Simulation summary

When monoclinic HfN₆Nb₂Ta₃ (#8) is calculated with DFT-PBE (remark: doubtful: the cell and its end members may not have kept one structure), the energy of mixing from HfNb5N6 and HfTa5N6 in the C2/m structure is -12.73 meV/atom. We ran SevenNet-0 (machine-learned potential) on HfTa2Nb3N6 (Cm) (remark: doubtful: the cell and its end members may not have kept one structure) and found that its energy of mixing from HfNb5N6 and HfTa5N6 in the C2/m structure is 1.645 meV/atom.